r2SCAN + SOC gives electrons in CaCd2P2 (P-3m1) a Seebeck coefficient at 300 K (doping 1e+18 per cm³) of -303 μV/K, a Seebeck coefficient at 300 K (doping 1e+19 per cm³) of -162 μV/K, a Seebeck coefficient at 300 K (doping 1e+20 per cm³) of -100 μV/K and a Seebeck coefficient at 300 K (doping 1e+21 per cm³) of -47 μV/K.
r2SCAN + SOC predicts that free carriers (electrons) in cubic MgRbBO3 (P213) has a Seebeck coefficient at 300 K (doping 1e+18 per cm³) of -407 μV/K, a Seebeck coefficient at 300 K (doping 1e+19 per cm³) of -216 μV/K and a Seebeck coefficient at 300 K (doping 1e+20 per cm³) of -70 μV/K.
HSE06 + SOC gives holes in orthorhombic TaBiO4 (Pnc2) a Seebeck coefficient at 300 K (doping 1e+18 per cm³) of 658 μV/K, a Seebeck coefficient at 300 K (doping 1e+19 per cm³) of 460 μV/K, a Seebeck coefficient at 300 K (doping 1e+20 per cm³) of 274 μV/K and a Seebeck coefficient at 300 K (doping 1e+21 per cm³) of 132 μV/K.
r2SCAN+U + SOC predicts that electrons in Ca4NiO6 (R-3c) has a Seebeck coefficient at 300 K (doping 1e+18 per cm³) of -702 μV/K, a Seebeck coefficient at 300 K (doping 1e+19 per cm³) of -504 μV/K, a Seebeck coefficient at 300 K (doping 1e+20 per cm³) of -309 μV/K and a Seebeck coefficient at 300 K (doping 1e+21 per cm³) of -136 μV/K.
r2SCAN + SOC gives holes in ErPdSb (F-43m) (remark: The undoped crystal's own electrons and holes change the coefficient by 10 μV/K or more up to 10¹⁸ per cm³ at 300 K, up to 10¹⁹ at 600 K and up to 10²⁰ at 900 K, and the second set's often at heavier doping and lower temperature too. Those values hang on the gap, and on giving electrons and holes the same relaxation time. In the DFT code and without spin-orbit coupling, HSE06 gives these bands a gap of 0.43 eV) a Seebeck coefficient at 300 K (doping 1e+18 per cm³) of 305 μV/K, a Seebeck coefficient at 300 K (doping 1e+19 per cm³) of 188 μV/K and a Seebeck coefficient at 300 K (doping 1e+20 per cm³) of 66 μV/K.
r2SCAN + SOC gives free carriers (electrons) in trigonal GaSc2F9 (P-3m1) (remark: The electrons are so heavy that they may hop rather than move in bands, which the calculation assumes) a Seebeck coefficient at 300 K (doping 1e+18 per cm³) of -855 μV/K, a Seebeck coefficient at 300 K (doping 1e+19 per cm³) of -656 μV/K, a Seebeck coefficient at 300 K (doping 1e+20 per cm³) of -458 μV/K and a Seebeck coefficient at 300 K (doping 1e+21 per cm³) of -261 μV/K.
HSE06 + SOC predicts that holes in BaBiVO5 (P-1) has a Seebeck coefficient at 300 K (doping 1e+18 per cm³) of 611 μV/K, a Seebeck coefficient at 300 K (doping 1e+19 per cm³) of 413 μV/K, a Seebeck coefficient at 300 K (doping 1e+20 per cm³) of 223 μV/K and a Seebeck coefficient at 300 K (doping 1e+21 per cm³) of 79 μV/K.
r2SCAN + SOC gives free carriers (electrons) in cubic RuVAs (F-43m) (remark: The undoped crystal's own electrons and holes change the coefficient by 10 μV/K or more up to 10¹⁹ per cm³ at 600 K and up to 10²⁰ at 900 K, and the second set's often at heavier doping and lower temperature too. Those values hang on the gap, and on giving electrons and holes the same relaxation time. r2SCAN usually makes a gap too narrow. HSE06 gives these bands a gap of 1.08 eV) a Seebeck coefficient at 300 K (doping 1e+18 per cm³) of -502 μV/K, a Seebeck coefficient at 300 K (doping 1e+19 per cm³) of -307 μV/K, a Seebeck coefficient at 300 K (doping 1e+20 per cm³) of -133 μV/K and a Seebeck coefficient at 300 K (doping 1e+21 per cm³) of -77 μV/K.
r2SCAN + SOC predicts that free carriers (electrons) in rhombohedral Y6TeO12 (R-3) has a Seebeck coefficient at 300 K (doping 1e+18 per cm³) of -476 μV/K, a Seebeck coefficient at 300 K (doping 1e+19 per cm³) of -282 μV/K, a Seebeck coefficient at 300 K (doping 1e+20 per cm³) of -114 μV/K and a Seebeck coefficient at 300 K (doping 1e+21 per cm³) of -32 μV/K.
r2SCAN + SOC gives free carriers (electrons) in trigonal SnZnTeO6 (P321) a Seebeck coefficient at 300 K (doping 1e+18 per cm³) of -325 μV/K, a Seebeck coefficient at 300 K (doping 1e+19 per cm³) of -144 μV/K and a Seebeck coefficient at 300 K (doping 1e+20 per cm³) of -39 μV/K.
r2SCAN + SOC predicts that free carriers (electrons) in tetragonal ordered Mg0.2Hg0.8S (I-4m2) (remark: The undoped crystal's own electrons and holes change the coefficient by 10 μV/K or more up to 10¹⁸ per cm³ at 600 K and up to 10¹⁸ at 900 K, and the second set's often at heavier doping and lower temperature too. Those values hang on the gap, and on giving electrons and holes the same relaxation time. r2SCAN usually makes a gap too narrow. HSE06 gives these bands a gap of 0.94 eV) has a Seebeck coefficient at 300 K (doping 1e+18 per cm³) of -177 μV/K and a Seebeck coefficient at 300 K (doping 1e+19 per cm³) of -61 μV/K.
r2SCAN + SOC predicts that holes in ZrMo2O8 (P-3m1) has a Seebeck coefficient at 300 K (doping 1e+18 per cm³) of 779 μV/K, a Seebeck coefficient at 300 K (doping 1e+19 per cm³) of 581 μV/K, a Seebeck coefficient at 300 K (doping 1e+20 per cm³) of 383 μV/K and a Seebeck coefficient at 300 K (doping 1e+21 per cm³) of 190 μV/K.
r2SCAN + SOC predicts that holes in tetragonal BiAlNi2Zr2 (I-42d) (remark: The undoped crystal's own electrons and holes change the coefficient by 10 μV/K or more up to 10¹⁹ per cm³ at 600 K and up to 10²⁰ at 900 K, and the second set's often at heavier doping and lower temperature too. Those values, of which some even have their sign reversed, hang on the gap, and on giving electrons and holes the same relaxation time. HSE06 gives these bands a gap of 0.68 eV) has a Seebeck coefficient at 300 K (doping 1e+18 per cm³) of 721 μV/K, a Seebeck coefficient at 300 K (doping 1e+19 per cm³) of 523 μV/K, a Seebeck coefficient at 300 K (doping 1e+20 per cm³) of 327 μV/K and a Seebeck coefficient at 300 K (doping 1e+21 per cm³) of 148 μV/K.
HSE06 + SOC predicts that holes in monoclinic TiGe2O6 (C2/c) has a Seebeck coefficient at 300 K (doping 1e+18 per cm³) of 706 μV/K, a Seebeck coefficient at 300 K (doping 1e+19 per cm³) of 508 μV/K, a Seebeck coefficient at 300 K (doping 1e+20 per cm³) of 313 μV/K and a Seebeck coefficient at 300 K (doping 1e+21 per cm³) of 133 μV/K.
HSE06 + SOC gives free carriers (electrons) in tetragonal Ga2CuAsSe2 (I-4m2) a Seebeck coefficient at 300 K (doping 1e+18 per cm³) of -197 μV/K and a Seebeck coefficient at 300 K (doping 1e+19 per cm³) of -66 μV/K.
HSE06 gives holes in monoclinic HgNd2O4 (C2/m) a Seebeck coefficient at 300 K (doping 1e+18 per cm³) of 720 μV/K, a Seebeck coefficient at 300 K (doping 1e+19 per cm³) of 522 μV/K, a Seebeck coefficient at 300 K (doping 1e+20 per cm³) of 327 μV/K and a Seebeck coefficient at 300 K (doping 1e+21 per cm³) of 145 μV/K.
HSE06 predicts that free carriers (electrons) in hexagonal InMgSm (P-62m) has a Seebeck coefficient at 300 K (doping 1e+18 per cm³) of -11 μV/K, a Seebeck coefficient at 300 K (doping 1e+19 per cm³) of -11 μV/K, a Seebeck coefficient at 300 K (doping 1e+20 per cm³) of -10 μV/K and a Seebeck coefficient at 300 K (doping 1e+21 per cm³) of -15 μV/K.
r2SCAN + SOC gives holes in Ba3In2(PO4)4 (P21/c) (remark: The holes are so heavy that they may hop rather than move in bands, which the calculation assumes) a Seebeck coefficient at 300 K (doping 1e+18 per cm³) of 726 μV/K, a Seebeck coefficient at 300 K (doping 1e+19 per cm³) of 528 μV/K, a Seebeck coefficient at 300 K (doping 1e+20 per cm³) of 330 μV/K and a Seebeck coefficient at 300 K (doping 1e+21 per cm³) of 133 μV/K.
r2SCAN + SOC gives free carriers (electrons) in orthorhombic HgAg2GeTe2S2 (Fmm2) (remark: The undoped crystal's own electrons and holes change the coefficient by 10 μV/K or more up to 10¹⁸ per cm³ at 300 K, up to 10¹⁹ at 600 K and up to 10²⁰ at 900 K, and the second set's often at heavier doping and lower temperature too. Those values hang on the overlap, and on giving electrons and holes the same relaxation time. r2SCAN can close a real gap. HSE06 gives these bands a gap of 0.43 eV) a Seebeck coefficient at 300 K (doping 1e+18 per cm³) of -48 μV/K, a Seebeck coefficient at 300 K (doping 1e+19 per cm³) of -78 μV/K and a Seebeck coefficient at 300 K (doping 1e+20 per cm³) of -49 μV/K.
HSE06 + SOC gives free carriers (electrons) in monoclinic TiZnY2O6 (P21/c) a Seebeck coefficient at 300 K (doping 1e+18 per cm³) of -563 μV/K, a Seebeck coefficient at 300 K (doping 1e+19 per cm³) of -366 μV/K, a Seebeck coefficient at 300 K (doping 1e+20 per cm³) of -182 μV/K and a Seebeck coefficient at 300 K (doping 1e+21 per cm³) of -66 μV/K.
HSE06 + SOC gives holes in trigonal P2TeO6F2 (P-3) a Seebeck coefficient at 300 K (doping 1e+18 per cm³) of 640 μV/K, a Seebeck coefficient at 300 K (doping 1e+19 per cm³) of 442 μV/K, a Seebeck coefficient at 300 K (doping 1e+20 per cm³) of 248 μV/K and a Seebeck coefficient at 300 K (doping 1e+21 per cm³) of 89 μV/K.
HSE06 + SOC predicts that free carriers (electrons) in I-WCu2Se4 has a Seebeck coefficient at 300 K (doping 1e+18 per cm³) of -637 μV/K, a Seebeck coefficient at 300 K (doping 1e+19 per cm³) of -440 μV/K, a Seebeck coefficient at 300 K (doping 1e+20 per cm³) of -254 μV/K and a Seebeck coefficient at 300 K (doping 1e+21 per cm³) of -120 μV/K.
r2SCAN + SOC predicts that holes in tetragonal CaLi2SiO4 (I-42m) has a Seebeck coefficient at 300 K (doping 1e+18 per cm³) of 624 μV/K, a Seebeck coefficient at 300 K (doping 1e+19 per cm³) of 427 μV/K, a Seebeck coefficient at 300 K (doping 1e+20 per cm³) of 240 μV/K and a Seebeck coefficient at 300 K (doping 1e+21 per cm³) of 119 μV/K.
r2SCAN + SOC gives holes in orthorhombic Rb2PtC4N4 (Imma) a Seebeck coefficient at 300 K (doping 1e+18 per cm³) of 657 μV/K, a Seebeck coefficient at 300 K (doping 1e+19 per cm³) of 458 μV/K, a Seebeck coefficient at 300 K (doping 1e+20 per cm³) of 257 μV/K and a Seebeck coefficient at 300 K (doping 1e+21 per cm³) of 39 μV/K.